DFT results

AlSc (#221), palladium diffusion via vacancies, substitutional on the Al site, paired with V_Al | r²SCAN | Bader charge on Pd at the saddle point: -1.98 e | transition-state palladium magnetic moment: 0 Bohr magnetons | defect relaxation volume in the saddle-point configuration: 7.5 Å^3 | nearest palladium-scandium distance at the transition state: 2.74 angstrom | nearest palladium-aluminum distance at the transition state: 3.02 angstrom
V2N (P-31m), Be migration by the vacancy mechanism, on V's site, paired with a vacancy of V | r²SCAN (remark: a structure wasn't relaxed in its final electronic state) | Bader charge of Be in the lowest-energy configuration: 1.58 e | μ(Be) in the lowest-energy state: 0 Bohr magnetons | defect-induced volume change upon relaxation, lowest-energy state: -6.2 Å^3 | nearest beryllium-nitrogen separation in the lowest-energy state: 1.82 angstrom
α-quartz O2Si, (P_Si + H_i) complex, N↑ − N↓ equivalent to 0 μB at q = 0 and 1 μB at q = -1 | HISS (remark: one charge is never the lowest (negative U); one vibration describes it poorly; such barriers missed their lab check, and real ones can be far lower) | classical thermal barrier for electron capture from the 1D configuration-coordinate model, starting charge state 0: 0.57 eV
Ge4SeS3 (P-1), Br on Se's site, an ordered alloy | DD-RSH-CAM | minimum Br–Ge interatomic distance in charge state +1: 2.65 angstrom | Br off-site displacement, q = +1: 0.06 angstrom | minimum Br–Ge interatomic distance in charge state 0: 2.65 angstrom | Br off-site displacement, q = 0: 0.05 angstrom